First-principles data

InGaZnO4 (amorphous, low density, 4.75 g/cm³), O vacancy (charge +1; the missing O was bonded to 2 In and 1 Ga; nearest metals Ga at 1.7 Å, In at 2.0 Å, In at 2.3 Å, Ga at 3.3 Å and Zn at 3.8 Å) / DFT (r2SCAN) (remark: not checked against measurements; a learned potential made the glass; this form is never the stable one in HSE06) / standard deviation of the whole ESR pattern from In, Ga and H hyperfine splittings 124.5 mT / standard deviation of the whole ESR pattern from In, Ga and H hyperfine splittings (without the nucleus that adds most) 39.5 mT / participation ratio of the spin (as a share of a cell of about 170 atoms) 0.066